Calculated properties

cubic CaTiF₆ (calcium hexafluorotitanate) (space group Fm-3m), (0 0 1) slab, 8.2 Å thick
functional: GGA-PBEsol
EA: 4.67 eV

Ta2NbRu2Cu (space group P4mm), (110) surface, 8.5 Å film
functional: HSE12s
vacuum work function: 4.43 eV